First-principles data

cuprite cuprous oxide(111) surface, 9.8-Å-thick slab by HSE03 → EA 3.94 eV [experiment: Cu2O (cuprite, Pn-3m): electron affinity = 3.1 eV (300 K, approximate)]
ScCuS2 (P3m1), (11-20) surface, 3.7 Å film by DFT (PBE) → EA 3.69 eV
Ga3Al2P4As(100) surface (#44), 5.9-Å-thick slab by HSE06@PBE → EA 4.78 eV
Ga5PAs2Sb2(100) surface (#44), 4.2-Å-thick slab by BLYP → EA 3.38 eV